{"formula": "BaLi2SiTe4", "sg": "I-42m", "xc": "r2SCAN+rVV10", "formation enthalpy [eV atom⁻¹]": -1.0}
{"formula": "sarcopside-type nickel phosphate", "xc": "r2SCAN+U+rVV10", "modulus of rigidity [GPa]": 65, "Young modulus [GPa]": 164}
{"formula": "intermetallic VPd15Sn4", "sg": "P4/mmm", "xc": "r²SCAN", "max. atomic moment [μ_B]": 1.68, "saturation magnetization [T]": 0.00, "abs(P(E_F)) [%]": 0.00, "energy of the lowest non-ferromagnetic order relative to the ferromagnetic state [meV per magnetic atom]": -19}
{"formula": "Er3GaS6 (erbium gallium sulfide)", "sg": "Cmc2_1", "xc": "HSE", "formation enthalpy [eV atom⁻¹]": -1.9}
{"formula": "Gd3InO6 (gadolinium indium oxide)", "sg": "R-3", "xc": "HSE", "formation enthalpy [eV atom⁻¹]": -3.1}
{"formula": "Hf3SiC", "sg": "Cmcm", "case": "(010) slab", "xc": "r²SCAN", "vacuum work function [eV]": 4.8}
{"formula": "ErFeF6 (erbium iron fluoride)", "sg": "Fm-3m", "xc": "r²SCAN", "remark": "4f moments left out; the magnetic order is undecided", "magnetic moment [μ_B/atom]": 0.6}
{"formula": "inverse Heusler CoFe2Si", "sg": "F-43m", "xc": "r2SCAN+DMFT at 600 K with a fixed double counting", "share of the density of states projected onto magnetic ions at the poorer gap edge in dynamical mean-field theory (0 if there is no gap or a wide band sets it) [%]": 0.00}
{"formula": "manganese metastannate (MnSnO3)", "sg": "R3c", "xc": "r²SCAN", "theoretical density [g/cm^3]": 6.27, "energy relative to competing phases [meV/atom]": 42, "atomisation energy per atom [eV atom⁻¹]": 4.87}
{"formula": "intermetallic NbRh", "sg": "P4/mmm", "xc": "r²SCAN", "modulus of rigidity [GPa]": 81, "Young modulus [GPa]": 217}
{"formula": "intermetallic HfPdGa2", "sg": "Cmcm", "xc": "r²SCAN", "formation enthalpy [eV atom⁻¹]": -0.6}
{"formula": "K3AlSb2 (potassium aluminum antimonide)", "sg": "Ibam", "xc": "r²SCAN", "mean atomic volume [Å³ per atom]": 38}
{"formula": "intermetallic YNiSn3", "sg": "Pbcm", "case": "(411) slab, no spin", "xc": "r²SCAN", "surface formation energy [J m⁻²]": 0.9}
{"formula": "LiMn2N3 (lithium manganese nitride)", "sg": "Cmc2_1", "xc": "r²SCAN", "modulus of rigidity [GPa]": 40, "Young modulus [GPa]": 107}
{"formula": "Mn3Co20B6 (manganese cobalt boride)", "sg": "Fm-3m", "xc": "r²SCAN", "theoretical density [g/cm^3]": 8.23, "energy relative to competing phases [meV/atom]": 44, "atomisation energy per atom [eV atom⁻¹]": 5.01, "DOS at the Fermi level [per eV per atom]": 0.75}
{"formula": "LiCu2TaSe4 (lithium copper tantalum selenide)", "sg": "P-42m", "xc": "HSE", "calculated E_g [eV]": 2.4}